scheelite F4LiLu / r2SCAN meta-GGA / bulk modulus: 93 GPa; vs measured: bulk modulus 85 GPa (scheelite, 298 K, Birch-Murnaghan fit, synchrotron powder XRD)
NaCuO [P4/mmm] / r2SCAN+rVV10 / bulk modulus: 71 GPa
triclinic AgO5Rb3Sn [P-1, #2] / r2SCAN+rVV10 / bulk modulus: 37 GPa
rhombohedral Ag2SbSe4Sn [R-3m, #166] / r2SCAN meta-GGA / bulk modulus: 65 GPa
monoclinic CoGe2O6Rb [C2/c, #15] / r2SCAN+rVV10 / bulk modulus: 99 GPa
trigonal AlCaGa3Sr [P3m1, #156] / r2SCAN meta-GGA / bulk modulus: 46 GPa
MgSn7 [Fm-3m] / GGA-PBE / bulk modulus: 46 GPa
cubic Ba2CdPb [Fm-3m, #225] / r2SCAN meta-GGA / bulk modulus: 26 GPa
tetragonal Ba2FInO3 [P4/nmm, #129] / r2SCAN+rVV10 / bulk modulus: 95 GPa
B2 AlIr / GGA-PBE / bulk modulus: 230 GPa
NbW2O3 [P4/mmm] / r2SCAN meta-GGA / bulk modulus: 298 GPa
Li2NdCd [Fm-3m] / r2SCAN meta-GGA / bulk modulus: 36 GPa
orthorhombic CrGdO3 [Pnma, #62] / GGA-PBE / bulk modulus: 184 GPa
rhombohedral HgO6Rb2Se2 [R-3m, #166] / r2SCAN meta-GGA / bulk modulus: 46 GPa
cubic ReV [Pm-3m, #221] / GGA-PBE / bulk modulus: 287 GPa
MoAlSi [P3212], no spin / r2SCAN meta-GGA / bulk modulus: 190 GPa
orthorhombic C4RuSc3 [Immm, #71] / r2SCAN meta-GGA / bulk modulus: 193 GPa
cubic AgAuCaMg [F-43m, #216] / r2SCAN meta-GGA / bulk modulus: 60 GPa
rhombohedral B2CU2 [R-3m, #166] / r2SCAN meta-GGA / bulk modulus: 188 GPa
cubic Cr2Hf [Fd-3m, #227] / GGA-PBE / bulk modulus: 191 GPa
ReNF [Pca21], no spin / r2SCAN meta-GGA / bulk modulus: 193 GPa
ScMgNi [Cmcm] / r2SCAN meta-GGA / bulk modulus: 65 GPa
monoclinic AlBiMg2O6 [C2/m, #12] / r2SCAN meta-GGA / bulk modulus: 112 GPa
orthorhombic Ag4BaSe2Te [Cmcm, #63] / r2SCAN+rVV10 / bulk modulus: 54 GPa
orthorhombic Ge2LuPd [Immm, #71] / r2SCAN meta-GGA / bulk modulus: 111 GPa
tsumoite (BiTe) / r2SCAN meta-GGA / bulk modulus: 24 GPa
LaRhIrSnGe [P4/nmm] / r2SCAN meta-GGA / bulk modulus: 141 GPa
monoclinic B4Co3LaNi [P2, #3] / GGA-PBE / bulk modulus: 198 GPa
monoclinic CuF6H2Mn [P2_1/c, #14] / r2SCAN+U / bulk modulus: 20 GPa
orthorhombic BCs2F6Na [Amm2, #38] / r2SCAN meta-GGA / bulk modulus: 26 GPa
UFeRuSi2 [P4/nmm] / r2SCAN meta-GGA / bulk modulus: 133 GPa
tetragonal B2CoHV2 [P4/mbm, #127] / r2SCAN meta-GGA / bulk modulus: 277 GPa